Simulation summary

Formula & Space group & System & Functional & Remark & Result & measured \\
\hline
Ni2AuSn4 & R-3m & (11-20) facet, 10.5 Å film & HSE06 & doubtful: it includes the strain energy of another functional's geometry & surface formation energy 0.90 J m-2 & - \\
Y4ZnC2Bi & P-6m2 & Zr substituting for Y (site 2 of 2), 1 in 16 & PBEsol & - & DOS near E_F (about ±0.4 eV) 0.633 states/eV per atom & - \\
Sc2In2AlN5 & R-3m & neutral H interstitial, 40-atom cell & r2SCAN+rVV10 & - & calculated largest eigenvalue gap in the neighborhood of the Fermi level 1.845 eV; calculated energy separation between the highest filled and lowest empty states 0.000 eV & - \\
RuIr3 & P63/mmc & point defect Co_{Ru}, 1 in 6 & AM05 & doubtful: it includes the strain energy of another functional's geometry & substitution energy E_sub 0.10 eV & - \\
ferroelectric LiNbO3 & R3c & point defect Re_{Nb}, 1 in 8 & DSH & doubtful & calculated largest eigenvalue gap in the neighborhood of the Fermi level 2.236 eV & undoped LiNbO3 (R3c): optical gap = 3.78 eV (single crystal, indirect, non-reduced crystal, optical absorption) \\
Pb2SnSeTe2 & P1 & point defect Sn_{Te}^{0} (site 1 of 4), 24-atom cell & HSE06 & - & calculated energy separation between the highest filled and lowest empty states 0.000 eV & - \\
Cs3Ag3P2 & R-3m & - & r2SCAN & doubtful & m_e* 0.34 m0 & - \\
MgCdZn2O4 & I-4m2 & (100) facet, 6.6 Å film & HSEsol & - & calculated band gap 1.95 eV & - \\
La3ZrSb5 & P63/mcm & point defect V_{Sb}^{0} (7-fold site), 36-atom cell, from the pure elements & HSE06 & doubtful: it includes the strain energy of another functional's geometry & formation energy 1.78 eV & - \\
CdSbI & P21/m & two-dimensional (2D) nanosheet, 2 layers & HISS+SOC & - & E_vac − E_VBM 5.74 eV & - \\
fergusonite GdTaO4 & C2/c & point defect Pt_{Ta}, 1 in 4 & BEEF-vdW & - & net μ_spin per cell 29 Bohr magnetons; largest atomic spin magnetic moment 6.774 Bohr magnetons & - \\
AgAl & Fd-3m & (001) facet, 6.0 Å film & r2SCAN+D4 & - & surface formation energy 1.25 J m-2 & - \\
Li2HgHF6 & C2/m & (100) facet, 5.6 Å film & HSE06 & - & workfunction 8.33 eV & - \\
Y3Rh2In & P4/mmm & (110) facet, 7.2 Å film & r2SCAN & - & workfunction 3.51 eV & - \\
FrNbF6 & R-3 & (11-20) facet, 12.2 Å film & HSEsol & - & calculated minimum vertical band gap 7.417 eV & - \\
RuNi & P3m1 & (11-20) facet, 3.9 Å film & PBEsol & - & calculated band gap 0.00 eV & - \\
V3Fe & Pm-3n & Cr substituting for Fe, 1 in 8 & PET-OMat-S (machine-learned potential) & - & substitution energy E_sub 0.66 eV & - \\
UCo2Ge2 & I4/mmm & point defect Cu_{Co}, 1 in 10 & PBEsol & doubtful & spin polarization ratio near the Fermi energy 53.71 %; net μ_spin per cell 12.82 Bohr magnetons & - \\
CdHg4Se3Te2 & Imm2 & - & PBEsol & - & K_0 47 GPa & - \\
Mg3Sc4Hf & P4/mmm & (110) facet, 11.4 Å film & PBEsol & - & surface formation energy 1.24 J m-2 & - \\
T′-La2CuO4 & I4/mmm & point defect Cl_{O} (4-fold site), 1 in 20 & r2SCAN & - & substitution energy E_sub 1.53 eV & - \\
Y2NiZnO6 & R-3 & (11-20) surface, 5.4 Å film & vdW-DF2 & - & E_vac − E_CBM 6.03 eV & - \\
Ru2CoNi & R-3m & (11-20) facet, 5.2 Å film & PBEsol & - & workfunction 4.61 eV & - \\
Rb4KF5 & I4/mmm & - & GAM & - & calculated band gap 5.43 eV & - \\
TiPt2 & - & (010) film, about 8 Å thick, with Pd for the outermost Pt & HSE06 & - & magnetization M 0.10 μB/atom & - \\
Ca2Ni2Ge & C2/c & (010) surface, 11.0 Å film & HSE06 & - & workfunction 3.28 eV & - \\
LaFe & R-3m & - & r2SCAN & doubtful: it relaxed to a cell whose proportions differ from the given one's by over 8% & calculated band gap 0.00 eV & - \\
K2H6SnO6 & R-3 & point defect V_{H}^{0}, 60-atom cell & WC & - & net μ_spin per cell 1 Bohr magnetons; largest atomic spin magnetic moment 0.835 Bohr magnetons & - \\
K4ThO4 & C2/m & (010) facet, 5.6 Å film & r2SCAN+D3(BJ) & - & E_vac − E_CBM 1.37 eV & - \\
Mg2Pd3Si & R-3m & point defect Al_{Si}, 1 in 4 & PBEsol & - & DOS near E_F (about ±0.4 eV) 0.280 states/eV per atom & - \\
Ag2Se & Pnma & (100) facet, 10.5 Å film & r2SCAN & doubtful: the cells may differ in a second way, such as a distortion that only some of them made, so their differences needn't come from the stated change & E_vac − E_CBM 4.77 eV & - \\
Ta4IrC2 & Cmcm & point defect V_{Ta}^{0} (4-fold site), 42-atom cell & PBEsol & - & DOS near E_F (about ±0.4 eV) 0.487 states/eV per atom & - \\